Computed values

## the reaction (MeCp)* → cyclo[C(CH2)CHCHCHCH]* + H* on Pt(111)
harmonic transition-state theory on r2SCAN+rVV10//rev-vdW-DF2 results
remark: the same calculation in rev-vdW-DF2 missed its lab check on barriers
log10 of the forward rate constant in s⁻¹ (200 °C): 6.9
log10 of the forward rate constant in s⁻¹ (300 °C): 8.0
log10 of the forward rate constant in s⁻¹ (400 °C): 8.8
log10 of the backward rate constant in s⁻¹ (300 °C, per site at unit coverages): 2.8

## aqueous cleavage of the Ge-O bond of Ge(OH)3-OSiH3 (a cluster model of SiGe's oxide) by HF2⁻ with NH4⁺, microsolvated by 3 additional H2O, c(preassociated etchant) = 1 mol/L, associative path
ωB97M-V/SMD//B3LYP-D4 results
remark: this method missed its lab check; the change with temperature is unreliable; the vibrations don't confirm a saddle
Gibbs energy barrier at 80 °C (largest rise from the reactants or any minimum reached first): 40.4 kJ/mol
log10 of the Eyring rate per bond in s⁻¹ (80 °C, 1 mol/L of preassociated etchant): 6.9

## the Σ31 (7-32)[11-2] symmetric tilt grain boundary in fcc Ir
PBEsol + SOC + Landauer transport results
remark: the same calculation in r2SCAN missed its lab check
specific resistance: 0.539 fΩ m²
mean electron reflection probability: 51.1 %
Landauer conductance per area: 0.9477 ×10¹⁵ S/m²

## amorphous TiO₂ with 4.1 OH per 100 Å² of surface, reaction C3H9OSi* + H2O → C3H10OSi + OH* at a full inhibitor layer of (dimethylamino)trimethylsilane (bound by SiMe3(NMe2) + H* → SiC3H9* + C2H7N; 3.4 per nm²), supercell area 1.46 nm², p_gas = 10 Pa
transition-state theory on rev-vdW-DF2//r2SCAN+rVV10 results
remark: r2SCAN+rVV10 missed its lab check on layers' densities and losses; one patch of a glass that a learned potential made
log10 of the net rate per site in s⁻¹, ignoring competing reactions (150 °C): -3.6
log10 of the net rate per site in s⁻¹, ignoring competing reactions (250 °C): -2.7
log10 of the net rate per site in s⁻¹, ignoring competing reactions (350 °C): -2.2
log10 of the net rate per site in s⁻¹, ignoring competing reactions (450 °C): -1.7

## an adlayer of PF3 on Co/Si-terminated CoSi(100), 1.17 nm² cell
r2SCAN+rVV10//rev-vdW-DF2 results
remark: not checked against measurements; the slab's lower magnetic state isn't used
mean adsorption energy per adsorbate (negative if bound) (0.9 per nm²): -2.22 eV
mean adsorption energy per adsorbate (negative if bound) (1.7 per nm²): -2.23 eV
mean adsorption energy per adsorbate (negative if bound) (2.6 per nm²): -2.26 eV
mean adsorption energy per adsorbate (negative if bound) (3.4 per nm²): -2.26 eV
mean adsorption energy per adsorbate (negative if bound) (4.3 per nm²): -2.26 eV
mean adsorption energy per adsorbate (negative if bound) (5.1 per nm²): -2.26 eV

## bare Mo(110) surface, H2O adsorbed on a full inhibitor layer of 3-hexyne (bound by hexyne → C6H9* + ½ H2; 3.3 per nm²), supercell area 1.54 nm², p_gas = 10 Pa
transition-state theory on rev-vdW-DF2//r2SCAN+rVV10 results
remark: r2SCAN+rVV10 missed its lab check on layers' densities and losses
log10 of the equilibrium fractional coverage by the intact molecule, ignoring reactions (250 °C): -8.8

## gaseous SiO⁺, doublet, cation of: silicon monoxide
ωB97X-D3(BJ) results
zero-point energy: 0.071 eV
harmonic wavenumber: 1142 cm-1

## Sn-doped m-Hf₀.₅Zr₀.₅O₂ (P21/c), 6.25 cat% Sn, Hf₁₅Zr₁₅Sn₂O₆₄ SQS supercell, one configuration, matched to the polar phase's (001) plane at 0% biaxial strain, own lowest-energy orientation
r2SCAN+rVV10 results
mean Born effective charge of Sn: 4.57 e
mean Born effective charge of Hf: 5.17 e
mean Born effective charge of Zr: 5.24 e
mean Born effective charge of O: -2.58 e

## Si-terminated (112) slab of tetragonal MoSi₂ with Cl substituted at one Si site 0.5 Å below the surface, Cl moves off-site on relaxation
RPBE on rescaled rev-vdW-DF2 geometries results
remark: the same calculation in rev-vdW-DF2 missed its lab check on pure metals
substitution energy (Cl taken from gaseous HCl minus ½ H2, Si returned to solid Si): 0.10 eV
segregation energy (from the like site 4.4 Å deep, negative if this site is favored): -4.23 eV

## Zn/Hf co-substituted GaN in the layered hexagonal phase, kept flat, with cation-site fractions of 16.7% and 16.7%, respectively, no applied stress, one SQS realization with cell contents Ga₃₂Zn₈Hf₈N₄₈
PBEsol results
remark: not checked against measurements
energy relative to the wurtzite phase: 265.4 meV per formula unit

## surface dissociation step CH₃CHC* + * → CH₂CHC* + H* on Al/Sc-terminated Al₃Sc(111)
RPBE//rev-vdW-DF2 results
remark: not checked against measurements
reaction energy (each species adsorbed separately): 0.52 eV

## aqueous Si–Si hydrolysis of the silicon model cluster Si(OH)₃–SiH₃, microsolvated by 2 additional waters, in pure water, associative channel
ωB97M-V/C-PCM//B3LYP-D4 results
remark: this method missed its lab check; a structure keeps a stray imaginary mode
Gibbs energy of the third intermediate relative to the separated reactants (with the bond broken and a new group on the center, 25 °C): 93.1 kJ/mol

## c-silicon, interstitial N paired with a substitutional Sn impurity, charge -1, Cs symmetry, local vibrational mode: the 2nd highest of 3
r²SCAN results
harmonic wavenumber: 761 cm-1
harmonic wavenumber (64-site cell, one k-point): 748 cm-1
harmonic wavenumber (¹⁵N in place of ¹⁴N at the defect's N): 742 cm-1
harmonic wavenumber (³⁰Si in place of ²⁸Si at a Si 1.75 Å from the defect's N): 756 cm-1

## substitutional N on the O site in amorphous In-Zn-O (In:Zn = 1:3), on a fourfold-coordinated O site with Zn (1.95, 2.00, 2.03 Å) and In (2.05 Å) neighbors in the pristine host
r²SCAN results
remark: a learned potential made the glass; not checked against measurements, and a related check on crystals missed; a single hole may be bound too weakly; one site in one model
transition level below conduction band (+1/0): 0.66 eV
transition level below conduction band (0/-1): 0.49 eV
transition level above valence band (+1/0): 0.21 eV
transition level above valence band (0/-1): 0.38 eV

## Cl-terminated Si(001)-2×1 (except at the reaction site), reaction Br* + H* → HBr(g) (recombinative desorption) at the two atoms of one dimer (Ge-Br and Ge-H), periodic cell with a 2.36 nm² cross section
transition-state theory on rev-vdW-DF2//r2SCAN+rVV10 results
remark: r2SCAN+rVV10 missed its lab check on barriers; the products lie above the transition state
log10 of the rate constant of crossing the barrier in s⁻¹ (400 °C): 2.4
log10 of the rate constant of crossing the barrier in s⁻¹ (600 °C): 4.9
log10 of the rate constant of crossing the barrier in s⁻¹ (800 °C): 6.5
log10 of the rate constant of crossing the barrier in s⁻¹ (1000 °C): 7.6

## InGaZnO₄ in the amorphous phase, Zn atom (neighbours O at 1.95, 1.97, 2.11 and 2.14 Å; nearest metal Zn at 2.74 Å; 2.6 Å from the defect) at an O vacancy (charge +1; the missing O was bonded to 1 Ga and 2 Zn; nearest metals Zn at 1.8 Å, Zn at 2.6 Å, Ga at 3.5 Å, Zn at 3.6 Å and Zn at 3.6 Å)
LAK on r2SCAN geometries results
remark: not checked against measurements; a learned potential made the glass; it may ionize in a larger cell; the isotropic part lacks core polarization; this form is never the stable one in HSE06
isotropic ⁶⁷Zn hyperfine coupling: 69.0 MHz
principal ⁶⁷Zn hyperfine value (smallest in size): 60.0 MHz
principal ⁶⁷Zn hyperfine value (middle in size): 66.0 MHz
principal ⁶⁷Zn hyperfine value (largest in size): 81.0 MHz